Computed values

1. second intermediate in the aqueous cleavage of the Si-O bond of Si(OSiH3)(OH)F-OSiH3 (a cluster model of SiO2) by acid hydrolysis with H3O⁺, 3 further explicit waters, etchant at 1 mol/L, associative path; at this point: adduct: ωB97M-V/SMD//B3LYP-D4 WBI of the Si–O bond to the leaving group 0.35, q_IAO(central Si) 1.94 e, IAO charge on the leaving O -0.83 e
2. TS2 structure for aqueous-phase Si–O scission of Si(OH)₃-OSiH₃ (a molecular model of SiO₂) by the H₂PO₄⁻ anion, 3 further explicit waters, etchant at 1 mol/L, associative path; at this point: H transfer: ωB97M-V/SMD//B3LYP-D4 WBI of the Si–O bond to the leaving group 0.39, q_IAO(central Si) 1.87 e, IAO charge on the leaving O -0.89 e
3. first transition state in the aqueous cleavage of the Si-O bond of Si-OH at a corner of the cage Si4O6, whose other corners bear H (a cluster model of SiO2) by H3PO4, 3 further explicit waters, etchant at 1 mol/L, associative path; at this point: Si-O forms: ωB97M-V/SMD//B3LYP-D4 WBI of the Si–O bond to the leaving group 0.82, q_IAO(central Si) 1.89 e, IAO charge on the leaving O -0.88 e, Wiberg bond index of the forming Si–O bond 0.18
4. first intermediate in the aqueous cleavage of the Si-O bond of SiH-O at a corner of the cage Si4O6, whose other corners bear H (a cluster model of hydrogen silsesquioxane) by water, 3 further explicit waters, in pure water, associative path; at this point: adduct: ωB97M-V/SMD//B3LYP-D4 WBI of the Si–O bond to the leaving group 0.63, q_IAO(central Si) 1.59 e, IAO charge on the leaving O -1.00 e
5. the third transition state in the aqueous cleavage of the Si-O bond of SiF3-OSi(OH)3 (a cluster model of SiO2) by water (helped by H3PO4), 3 further explicit waters, etchant at 1 mol/L, associative path; at this point: 2 H transfers: ωB97M-V/SMD//B3LYP-D4 WBI of the Si–O bond to the leaving group 0.45, q_IAO(central Si) 1.96 e, IAO charge on the leaving O -0.92 e
6. transition state 1 in the aqueous-phase Si–O scission of the SiO₂ model cluster Si(OH)F₂-OSiH₃ by H₃PO₄, 3 further explicit waters, etchant at 1 mol/L, associative path; at this point: Si-O forms: ωB97M-V/SMD//B3LYP-D4 WBI of the Si–O bond to the leaving group 0.72, q_IAO(central Si) 2.00 e, IAO charge on the leaving O -1.02 e, Wiberg bond index of the forming Si–O bond 0.24
7. intermediate in the aqueous cleavage of the Si-O bond of Si(OH)3-OSn(OH)3 (a cluster model of a silicate of Sn) by OH⁻, 3 further explicit waters, etchant at 1 mol/L, associative path; at this point: adduct: ωB97M-V/SMD//B3LYP-D4 WBI of the Si–O bond to the leaving group 0.44, q_IAO(central Si) 1.86 e, IAO charge on the leaving O -0.86 e
8. second transition state in the aqueous cleavage of the Si-O bond of SiF3-OAs(OH)2 (a cluster model of arsenic-doped oxide) by H3PO4, 3 further explicit waters, etchant at 1 mol/L, associative path; at this point: Si-O forms: ωB97M-V/SMD//B3LYP-D4 WBI of the Si–O bond to the leaving group 0.64, q_IAO(central Si) 1.98 e, IAO charge on the leaving O -0.96 e, Wiberg bond index of the forming Si–O bond 0.09
9. TS2 structure for aqueous-phase Si–O scission of Si(OSiH₃)F₂-OSiH₃ (a molecular model of SiO₂) by the NH₂O⁻ anion, 3 further explicit waters, etchant at 1 mol/L, associative path; at this point: Si-O forms: ωB97M-V/SMD//B3LYP-D4 WBI of the Si–O bond to the leaving group 0.59, q_IAO(central Si) 1.91 e, IAO charge on the leaving O -1.03 e, Wiberg bond index of the forming Si–O bond 0.11
10. first intermediate in the aqueous cleavage of the Si-O bond of Si(NHSiH3)(OSiH3)(OH)-OSiH3 (a cluster model of silicon oxynitride) by water, 3 further explicit waters, in pure water, associative path; at this point: adduct: ωB97M-V/SMD//B3LYP-D4 WBI of the Si–O bond to the leaving group 0.68, q_IAO(central Si) 1.82 e, IAO charge on the leaving O -1.02 e
11. the third intermediate in the aqueous cleavage of the Si-O bond of SiF3-OSi(CH3)3 (a cluster model of a silylated oxide or low-k film) by water, 3 further explicit waters, in pure water, associative path; at this point: adduct: ωB97M-V/SMD//B3LYP-D4 WBI of the Si–O bond to the leaving group 0.45, q_IAO(central Si) 2.03 e, IAO charge on the leaving O -0.84 e
12. third transition state in the aqueous cleavage of the Si-O bond of Si(OSiH3)2(OH)-OSiH3 (a cluster model of SiO2) by acid hydrolysis with H3O⁺, 3 further explicit waters, etchant at 1 mol/L, associative path; at this point: Si-O breaks and H transfer: ωB97M-V/SMD//B3LYP-D4 WBI of the Si–O bond to the leaving group 0.34, q_IAO(central Si) 1.90 e, IAO charge on the leaving O -0.84 e
13. first intermediate in the aqueous cleavage of the Si-O bond of SiH3-OSiH3 (a cluster model of hydrogen silsesquioxane) by HF with H3O⁺, 3 further explicit waters, etchant at 1 mol/L, its parts already together, associative path; at this point: adduct: ωB97M-V/SMD//B3LYP-D4 WBI of the Si–O bond to the leaving group 0.48, q_IAO(central Si) 1.02 e, IAO charge on the leaving O -0.98 e, Wiberg bond index of the newly formed Si–F bond 0.34
14. the first intermediate in the aqueous cleavage of the Si-O bond of Si(OSiH3)3-OH (a cluster model of SiO2) by F⁻ with NH4⁺, 3 further explicit waters, etchant at 1 mol/L, its parts already together, associative path; at this point: adduct: ωB97M-V/SMD//B3LYP-D4 WBI of the Si–O bond to the leaving group 0.69, q_IAO(central Si) 1.89 e, IAO charge on the leaving O -0.88 e, Wiberg bond index of the newly formed Si–F bond 0.45
15. first transition state in the aqueous cleavage of the Si-O bond of SiH2(OH)-OSiH3 (a cluster model of hydrogen silsesquioxane) by HF with H3O⁺, 3 further explicit waters, etchant at 1 mol/L, its parts already together, associative path; at this point: Si-F forms and 3 H transfers: ωB97M-V/SMD//B3LYP-D4 WBI of the Si–O bond to the leaving group 0.69, q_IAO(central Si) 1.35 e, IAO charge on the leaving O -1.01 e, Wiberg bond index of the forming Si–F bond 0.20
16. intermediate in the aqueous cleavage of the Si-O bond of Si(CH3)2F-OSiH3 (a cluster model of a low-k organosilicate) by F⁻, 3 further explicit waters, etchant at 1 mol/L, associative path; at this point: adduct: ωB97M-V/SMD//B3LYP-D4 WBI of the Si–O bond to the leaving group 0.69, q_IAO(central Si) 1.74 e, IAO charge on the leaving O -1.01 e